At the r2SCAN+rVV10 level, Ni3Cu2Al(0001) (space group P-3m1, No. 164) (18.5 Å film) shows a work function of 5.03 eV.
At the DFT-r2SCAN level, MgAg2Cu(100) (space group I4/mmm, No. 139) (4.0 Å film) (remark: doubtful) shows a work function of 3.90 eV.
According to optB88-vdW, ordered Ba0.75Ca0.25(110) (space group P4/mmm, No. 123) (6.8 Å film) has a work function of 2.63 eV.
According to DFT-HSE06, Nb4AlC2As(11-20) (space group P-6m2, No. 187) (4.8 Å film) has a work function of 3.87 eV.